Q: What does hybrid DFT (HSE06) give for the (10-10) surface of Y2Pt4InAl [P-3m1] (3.8 Å film) (remark: doubtful)?
A: The work function is 3.6 eV.